Calculations on the (0 1 0) surface of monoclinic Cs2In2As2O [C2/m, no. 12] (8.7 Å thin film) with AM05 yield a conduction band minimum below the vacuum level of 2.49 eV.
With r2SCAN+rVV10, we obtain for triclinic Ni2Br3Cl [P1, no. 1] a D_calc of 4.775 g cm⁻³, an average distance from each atom to its closest neighbor of 2.266 Å, an average bond length from Cl to its 2 closest atoms of 2.202 Å and an average bond length from Br to its 2 closest atoms of 2.335 Å.
Calculations on monoclinic Sr2CaV2O8 [Cm, no. 8] with PBEsol yield a mixing energy relative to Ca3V2O8 and Sr3V2O8 in the C2/m structure of 4.840 meV atom⁻¹.
With r2SCAN+rVV10, we obtain for the (110) surface of Ti5Ni3 [P4/mmm] (8.4 Å film) a WF of 4.06 eV.
Calculations on substitutional iridium on the vanadium site (Ir(V)) in A15 V3Co (1-in-24 replacement) with HSE06 yield a D(E) averaged from about 0.4 eV below to about 0.4 eV above E_F of 0.594 states/eV per atom.
Calculations on a neutral Bi vacancy (10-fold site) in YRh2Bi2 [Pmmn] (30-atom cell) with HSEsol yield a D(E) averaged from about 0.4 eV below to about 0.4 eV above E_F of 0.440 states/eV per atom.
With WC, we obtain for the (10-11) surface of trigonal Ba3Sr2In4 [P-3m1, no. 164] (4.6 Å thin film) (remark: doubtful: it includes the strain energy of another functional's geometry) a surface energy γ of 0.68 J/m^2.
Calculations on Ca substituting for Mg (site 2 of 2) in Mg3Zn4O7 [Imm2] (1 in 6) with r²SCAN yield a lattice parameter along the a axis of 3.265 Å, a lattice parameter b of 22.84 Å, a c of 4.555 Å, an average distance from the impurity site to the 4 nearest atoms of 2.194 Å and a relative change in mean atomic volume of 2.771 %.
With mBEEF, we obtain for a neutral Te-on-S antisite (site 2 of 4) in In3GaS4Te2 [Cm] (30-atom cell) a D(E) averaged from about 0.4 eV below to about 0.4 eV above E_F of 0.053 states/eV per atom.
With r²SCAN, we obtain for the (1 0 0) surface of orthorhombic In4GeS3 [Pmmn, no. 59] (5.5 Å thin film) a conduction band minimum below the vacuum level of 3.99 eV.
Calculations on substitutional germanium on the aluminum site (Ge(Al)) (site 1 of 3) in tetragonal Ru2Ni3PtAl6 [P4/mmm, no. 123] (x_Ge = 8.33%) with HSE06 yield a D(E) averaged from about 0.4 eV below to about 0.4 eV above E_F of 0.240 states/eV per atom.
With r²SCAN, we obtain for substitutional arsenic on the tin site (As(Sn)) in a sheet of TiNiSnS3 (1-in-6 replacement) (remark: doubtful) a WF of 4.66 eV.